{"compound": "diffusion of the interstitial O in bulk CsCl-type RuAl", "method": "r2SCAN", "remark": "not checked against measurements", "migration barrier [eV]": 1.60}
{"compound": "diffusion of the interstitial H along the Σ5 (310)[001] symmetric tilt grain boundary in CsCl-type RhAl", "method": "PBEsol", "remark": "not checked against measurements", "migration barrier (along [001]) [eV]": 0.24, "migration barrier (along [1-30]) [eV]": 1.20, "migration barrier in the easiest direction minus the bulk's [eV]": -0.12, "migration barrier in the easiest direction minus the bulk's, plus the segregation energy [eV]": -1.54}
{"compound": "tetragonal titanium trialuminide", "space_group": "I4/mmm", "system": "V(Al), Strukturbericht D0_22", "method": "RPBE", "remark": "the same calculation in r2SCAN missed its lab check on diffusion in compounds", "migration barrier (in the basal plane) [eV]": 0.79, "activation energy of diffusion, formation plus migration (in the basal plane, stoichiometric crystal at 300 °C) [eV]": 2.90, "migration barrier counted from the lowest metastable state on its path (in the basal plane) [eV]": 0.52, "migration barrier (along c) [eV]": 1.14, "activation energy of diffusion, formation plus migration (along c, stoichiometric crystal at 300 °C) [eV]": 3.26}
{"compound": "diffusion of the interstitial O in bulk CsCl-type IrAl", "method": "RPBE", "remark": "not checked against measurements", "migration barrier [eV]": 0.25}
{"compound": "tetragonal tungsten disilicide", "space_group": "I4/mmm", "system": "vacancy-mediated Au diffusion, substitutional on the W site, paired with V_W", "method": "optB86b-vdW on r²SCAN geometries", "remark": "not checked against measurements; an upper bound; activation energies built on it missed their lab check", "migration barrier (within the (001) plane) [eV]": 6.45, "upper bound on the migration barrier (in all three dimensions) [eV]": 7.47, "top of the highest hop in which the guest moves (above the lowest guest-vacancy pair) [eV]": 2.07}
{"compound": "CoSi2", "space_group": "Fm-3m", "system": "Mg migration by the interstitial mechanism", "method": "optB86b-vdW on r²SCAN geometries", "remark": "not checked against measurements", "migration barrier (in all three dimensions) [eV]": 2.47, "solution energy at the highest saddle (against bulk Mg) [eV]": 3.84}
{"compound": "V_Si on Si-terminated C54-TiSi2(111)", "system": "ideal cut, with a the shortest axis and c the longest", "method": "r2SCAN", "remark": "this method missed its lab check on pure metals' adatoms; another, rearranged cut of this plane is lower; the path runs obliquely to this direction", "migration barrier (along [-110]) [eV]": 1.32, "activation energy of diffusion, formation plus migration (along [-110], stoichiometric crystal at 300 °C) [eV]": 1.84, "migration barrier (across [-110]) [eV]": 1.32, "activation energy of diffusion, formation plus migration (across [-110], stoichiometric crystal at 300 °C) [eV]": 1.84}
{"compound": "Al3Lu", "space_group": "Pm-3m", "system": "interstitial Lu", "method": "PBEsol", "remark": "the same calculation in r2SCAN missed its lab check on diffusion in compounds; its lowest form is Lu on Al's site plus Al interstitial; a lower path may exist", "migration barrier [eV]": 0.67, "activation energy of diffusion, formation plus migration (stoichiometric crystal at 300 °C) [eV]": 4.32, "migration barrier counted from the lowest metastable state on its path [eV]": 0.56}
{"compound": "V_Ca on Ca-terminated C15-Al2Ca(311)", "system": "ideal bulk truncation, energetically most favorable termination", "method": "RPBE", "remark": "the same calculation in r2SCAN missed its lab check on pure metals' adatoms; its lowest form is Al vacancy plus Al on Ca's site; a lower path may exist; this ideal face wouldn't be stable in equilibrium", "migration barrier (along [0-11]) [eV]": 1.04, "activation energy of diffusion, formation plus migration (along [0-11], stoichiometric crystal at 300 °C) [eV]": 1.84, "migration barrier counted from the lowest metastable state on its path (along [0-11]) [eV]": 0.98}
{"compound": "cubic tantalum carbide", "space_group": "Fm-3m", "system": "Mn(i) diffusion", "method": "optB86b-vdW on r²SCAN geometries", "remark": "not checked against measurements", "migration barrier (in all three dimensions) [eV]": 1.58, "solution energy at the highest saddle (against bulk Mn) [eV]": 7.45}
{"compound": "trigonal ditungsten carbide", "space_group": "P-31m", "system": "vacancy-mediated Cu diffusion, substitutional on the W site, paired with V_W", "method": "optB86b-vdW on r²SCAN geometries", "remark": "not checked against measurements; activation energies built on it missed their lab check", "migration barrier (along [001]) [eV]": 2.68, "upper bound on the migration barrier (in all three dimensions) [eV]": 2.93, "top of the highest hop in which the guest moves (above the lowest guest-vacancy pair) [eV]": 2.50}
{"compound": "orthorhombic dimolybdenum carbide", "space_group": "Pbcn", "system": "W(i) diffusion, lattice constants a < c < b", "method": "RPBE on r²SCAN geometries", "remark": "not checked against measurements; a lower path may be missing", "migration barrier (within the (001) plane) [eV]": 0.97, "migration barrier (in all three dimensions) [eV]": 1.06, "solution energy at the highest saddle (against bulk W) [eV]": 6.91, "migration barrier as a true interstitial, never resting on a host atom's site [eV]": 0.76}
{"compound": "zinc-blende aluminum arsenide", "space_group": "F-43m", "system": "Al-vacancy-assisted migration of Al-site Si, path: the lowest for long-range travel, charge -2", "method": "PBEsol", "remark": "not checked against measurements", "migration barrier [eV]": 2.04, "migration volume (positive if pressure raises the barrier) [Å³]": -2.1, "slope of the migration barrier with tensile biaxial strain in the (001) plane (minimum over orientations) [meV/%]": -34, "slope of the migration barrier with tensile biaxial strain in the (001) plane (maximum over orientations) [meV/%]": 97, "slope of the migration barrier with tensile strain under uniaxial stress along [110] (minimum over orientations) [meV/%]": -20, "slope of the migration barrier with tensile strain under uniaxial stress along [110] (maximum over orientations) [meV/%]": 52}
{"compound": "CuAu-I ordered In0.5Ga0.5As", "space_group": "P-4m2", "system": "O(i) diffusion, an ordered alloy, path: the lowest for long-range travel within one plane, charge 0", "method": "HSE06", "remark": "not checked against measurements", "migration barrier [eV]": 1.66}
{"compound": "silicon vacancy defect on the (211)-oriented surface of CuAl2-type Ta2Si terminated by Si atoms", "system": "bulk-truncated surface", "method": "RPBE", "remark": "the same calculation in r2SCAN missed its lab check on pure metals' adatoms; its lowest form is Ta vacancy plus Ta on Si's site; another, rearranged cut of this plane is lower; this ideal face wouldn't be stable in equilibrium", "migration barrier (along [-111]) [eV]": 2.39, "activation energy of diffusion, formation plus migration (along [-111], stoichiometric crystal at 300 °C) [eV]": 3.57, "migration barrier counted from the lowest metastable state on its path (along [-111]) [eV]": 1.93}
{"compound": "InGaZnO4", "space_group": "P2/m", "system": "S migration by the interstitial mechanism, with its cations ordered, path: the lowest for long-range travel along one line, charge +2", "method": "PBEsol", "remark": "not checked against measurements", "migration barrier [eV]": 1.25}
{"compound": "cubic nickel monoaluminide", "space_group": "Pm-3m", "system": "vacancy-mediated In diffusion, substitutional on the Al site, paired with V_Al", "method": "PBEsol on r²SCAN geometries", "remark": "not checked against measurements; an upper bound; activation energies built on it missed their lab check", "migration barrier (in all three dimensions) [eV]": 2.18, "top of the highest hop in which the guest moves (above the lowest guest-vacancy pair) [eV]": 1.69}
{"compound": "NiSi", "space_group": "Pnma", "system": "Al migration by the vacancy mechanism, on Si's site, paired with a vacancy of Si, axes b < a < c", "method": "r2SCAN", "remark": "not checked against measurements; an upper bound; activation energies built on it missed their lab check", "migration barrier (along [010]) [eV]": 1.43, "upper bound on the migration barrier (in all three dimensions) [eV]": 1.55, "top of the highest hop in which the guest moves (above the lowest guest-vacancy pair) [eV]": 0.59}
{"compound": "single Ti vacancy at the mixed Si/Ti-terminated TiSi(001) surface (FeB type)", "system": "ideal bulk truncation, energetically most favorable termination", "method": "PBEsol", "remark": "the same calculation in r2SCAN missed its lab check on pure metals' adatoms; a lower path may exist; this ideal face wouldn't be stable in equilibrium", "migration barrier (across [010]) [eV]": 2.79, "activation energy of diffusion, formation plus migration (across [010], stoichiometric crystal at 300 °C) [eV]": 3.65}
{"compound": "4H-SiC", "space_group": "P63mc", "system": "F migration by the interstitial mechanism, path: the lowest for long-range travel within one plane, charge -1", "method": "PBEsol", "remark": "not checked against measurements", "migration barrier [eV]": 2.28}
{"compound": "diffusion of the interstitial Cu along the Σ3 (112)[1-10] symmetric tilt grain boundary in rock-salt TiN", "method": "r2SCAN", "remark": "not checked against measurements; a path might leave an antisite behind", "migration barrier (along [11-1]) [eV]": 5.43, "migration barrier in the easiest direction minus the bulk's [eV]": 0.68, "migration barrier in the easiest direction minus the bulk's, plus the segregation energy [eV]": -5.33}
{"compound": "hexagonal niobium nitride", "space_group": "P-6m2", "system": "Al(i) diffusion", "method": "HSE06 on r²SCAN geometries", "remark": "not checked against measurements; a hybrid on so coarse a k-mesh is unreliable in a metal", "migration barrier (within the (001) plane) [eV]": 2.87}
{"compound": "cubic scandium trialuminide", "space_group": "Pm-3m", "system": "vacancy-mediated Al self-diffusion, diffusion of a constituent element", "method": "PBEsol on r²SCAN geometries", "remark": "not checked against measurements; activation energies built on it missed their lab check", "migration barrier (in all three dimensions) [eV]": 0.99}
{"compound": "tetragonal dizirconium silicide", "space_group": "I4/mcm", "system": "Zr(i)", "method": "r2SCAN", "remark": "this method missed its lab check on diffusion in compounds", "migration barrier (along c) [eV]": 0.55, "activation energy of diffusion, formation plus migration (along c, stoichiometric crystal at 300 °C) [eV]": 6.84}
{"compound": "Ti", "space_group": "P63/mmc", "system": "Ag migration by the vacancy mechanism, on Ti's site, paired with a vacancy of Ti", "method": "RPBE on r²SCAN geometries", "remark": "not checked against measurements", "migration barrier (within the (001) plane) [eV]": 0.67, "upper bound on the migration barrier (in all three dimensions) [eV]": 0.82, "top of the highest hop in which the guest moves (above the lowest guest-vacancy pair) [eV]": 0.67, "solute-vacancy binding energy (positive if they attract) [eV]": 0.15}
{"compound": "HfSiO4", "space_group": "I41/amd", "system": "B migration by the interstitial mechanism, path: the lowest for long-range travel along one line, charge +3", "method": "r2SCAN", "remark": "not checked against measurements", "migration barrier [eV]": 0.54, "migration volume (positive if pressure raises the barrier) [Å³]": 1.7, "slope of the migration barrier with tensile biaxial strain in the (001) plane [meV/%]": -58, "slope of the migration barrier with tensile strain under uniaxial stress along [100] (minimum over orientations) [meV/%]": -37, "slope of the migration barrier with tensile strain under uniaxial stress along [100] (maximum over orientations) [meV/%]": -17}
{"compound": "orthorhombic molybdenum mononitride", "space_group": "Pnma", "system": "vacancy-mediated Si diffusion, substituting for Mo, with an Mo vacancy partner, cell setting b < c < a", "method": "r2SCAN", "remark": "not checked against measurements; the perfect host can distort, which makes this less sure; a structure wasn't relaxed in its final electronic state; activation energies built on it missed their lab check", "migration barrier (along [010]) [eV]": 3.55, "upper bound on the migration barrier (in all three dimensions) [eV]": 3.71, "top of the highest hop in which the guest moves (above the lowest guest-vacancy pair) [eV]": 3.55}
{"compound": "diamond cubic silicon", "system": "Zn(i) diffusion, path: the lowest for long-range travel, charge +2", "method": "PBEsol", "migration barrier [eV]": 0.39}
{"compound": "wurtzite zinc oxide", "space_group": "P6_3mc", "system": "Zn-vacancy-assisted migration of Zn-site Na, path: the lowest for long-range travel within one plane, charge -3", "method": "PBEsol", "remark": "the pair may not be bound; not checked against measurements", "migration barrier [eV]": 1.12}
{"compound": "orthorhombic ZrAl", "space_group": "Cmcm", "system": "Zr(i)", "method": "PBEsol", "remark": "the same calculation in r2SCAN missed its lab check on diffusion in compounds; its lowest form is Zr on Al's site plus Al interstitial", "migration barrier (along c) [eV]": 0.78, "activation energy of diffusion, formation plus migration (along c, stoichiometric crystal at 300 °C) [eV]": 4.11, "migration barrier counted from the lowest metastable state on its path (along c) [eV]": 0.67}
{"compound": "cubic carbon", "space_group": "Fd-3m", "system": "Cl(i) diffusion, path: the lowest for long-range travel, charge -1", "method": "r2SCAN", "remark": "a change of spin could lower the barrier", "migration barrier [eV]": 2.36}
{"compound": "hexagonal tantalum disilicide", "space_group": "P6_222", "system": "vacancy-mediated Ge diffusion, substitutional on the Si site, paired with V_Si", "method": "r2SCAN", "remark": "not checked against measurements; activation energies built on it missed their lab check", "migration barrier (within the (001) plane) [eV]": 0.86, "upper bound on the migration barrier (in all three dimensions) [eV]": 0.98, "top of the highest hop in which the guest moves (above the lowest guest-vacancy pair) [eV]": 0.46}